Calculated properties

Formula	Case	Functional	B-O Wiberg bond order (bond to the leaving group)	IAO atomic charge at the B centre [e]	net atomic charge of the leaving O from IAO population analysis [e]
intermediate in the aqueous cleavage of the B-O bond of BF2-OSi(OH)3 (a cluster model of borosilicate glass) by F⁻	3 further explicit waters, etchant at 1 mol/L, associative path; at this point: adduct	ωB97M-V/SMD//B3LYP-D4	0.80	1.02	-0.93